Q: What does r²SCAN give for rhombohedral Gd2Ir6Cu6Zn5 (space group R-3m)?
A: The total magnetic moment per atom is 0.74 μB/atom.